Task: estimate the r2SCAN meta-GGA result for a neutral tin interstitial in Sb4Sn3 [P-43m] (antimony-rich, 28 atoms/cell).
Answer: formation energy 1.68 eV

Task: estimate the rVV10 result for the Ag3InMg2(10-10) surface [P-3m1] (16.2 Å thin film) (remark: doubtful: it includes the strain energy of another functional's geometry).
Answer: surface energy 0.98 J/m²

Q: What does r2SCAN meta-GGA give for In substituting for Si (site 2 of 3) in Y2RuIr3Si4 [C222] (1 in 12)?
A: The lattice constant a is 5.896 Å, the lattice constant b is 5.917 Å, the lattice constant c is 9.686 Å, the mean distance from the doped site to its 4 nearest neighbours is 2.609 Å and the change in volume per atom is 1.891 %.

Q: What does SCAN+rVV10 give for gold substituting for iridium (10-fold site) in IrSnZr [P-62c] (1/12 substitution)?
A: The density of states within about 0.4 eV of the Fermi level is 0.310 states/eV per atom.

Q: What does DFT (PBEsol) give for Al3In2P3S3 [Pmm2]?
A: The mean electronic relative permittivity is 7.248 and the long-wavelength refractive index (mean over directions) is 2.692.

Q: What does GW (G0W0@HSE06) give for Ag4CoIr3Te8 [R-3m] (remark: doubtful: the step to a band edge, which was taken from another method's bands, may not hold here)?
A: The computed band gap is 1.08 eV.

Q: What does HISS give for the Ag2Ga4Sc3(010) surface [C2/m] (8.8 Å thin film) (remark: doubtful: it includes the strain energy of another functional's geometry)?
A: The surface energy is 1.30 J/m².

Q: What does DD-r2SCANH give for a neutral Al-on-Ga antisite (site 4 of 5) in Ga5AlP2As4 [Pmm2] (24-atom cell)?
A: The computed widest gap near the Fermi level is 2.059 eV and the computed gap between filled and empty levels is 2.059 eV.

Task: estimate the r2SCAN meta-GGA result for the C3Mo2W4(010) surface [Cm] (9.0 Å thin film).
Answer: mean distance to the nearest neighbour 2.061 Å, distance between the film's outermost nuclei 7.646 Å and shortest distance between two atoms 1.993 Å

Q: What does HSE06 hybrid DFT give for the AlCaPt2Si(100) surface [P4/nmm] (8.3 Å thin film)?
A: The work function is 3.96 eV.

Task: estimate the DFT (PBEsol) result for cesium substituting for potassium (12-fold site) in CrK3O8 [I-42m] (1/6 substitution).
Answer: substitution energy 0.22 eV

Task: estimate the r2SCAN meta-GGA result for the (11-20) surface of NaBeSb [P63/mmc] (8.3 Å film).
Answer: ionization energy 4.78 eV

Task: estimate the r2SCAN meta-GGA result for a neutral Cd vacancy (site 2 of 2) in Cd4ZnTe5 [I-4m2] (30-atom cell) (remark: doubtful: the moment doesn't fit the electron count, so bands are partly filled on this k-mesh).
Answer: net spin moment of the cell 1.187 μB and largest spin moment on one atom 0.140 μB

Task: estimate the r2SCAN+D3(BJ)-ATM+SOC result for platinum substituting for molybdenum in Al5Mo [R-3c] (1/8 substitution).
Answer: density of states within about 0.4 eV of the Fermi level 0.286 states/eV per atom

Q: What does DFT (PBEsol) give for AlCa6Ga2La3N3 [C2/m]?
A: The formation energy is -0.73 eV per atom.

Q: What does MACE-MPA-0 (machine-learned potential) give for the (110) surface of ScZrRuCo [P4mm] (6.7 Å film)?
A: The surface energy is 1.78 J/m².

Task: estimate the PBEsol+D3(BJ) result for germanium substituting for phosphorus (site 3 of 3) in AsIn7P6 [Imm2] (1/12 substitution).
Answer: computed gap between filled and empty levels 0.000 eV

Q: What does DFT (PBEsol) give for the HfMgNiZn(110) surface [F-43m] (4.4 Å thin film)?
A: The work function is 4.12 eV.

Q: What does r2SCAN meta-GGA give for AlCa3O [Pm-3m]?
A: The density of states within about 0.4 eV of the Fermi level is 0.504 states/eV per atom.

Q: What does DFT (PBEsol) give for Cd substituting for Bi in Pd9Al2Bi [P4/mmm] (1 in 4)?
A: The substitution energy is -0.03 eV.

Task: estimate the r2SCAN meta-GGA result for the Sc8Ta(001) surface [I4/mmm] (6.7 Å thin film).
Answer: work function 3.19 eV

Q: What does HLE16 give for BaZnSe2 [P42/m]?
A: The computed widest gap near the Fermi level is 3.210 eV and the computed gap between filled and empty levels is 3.210 eV.

Q: What does PET-OMAD-S (machine-learned potential) give for the Ga3RuSr2(10-10) surface [P63/mmc] (9.9 Å thin film)?
A: The surface energy is 0.60 J/m².

Q: What does r2SCAN meta-GGA give for the AuPtRhTi(100) surface [I-4m2] (11.9 Å thin film)?
A: The mean distance to the nearest neighbour is 2.690 Å, the distance between the film's outermost nuclei is 10.31 Å and the shortest distance between two atoms is 2.618 Å.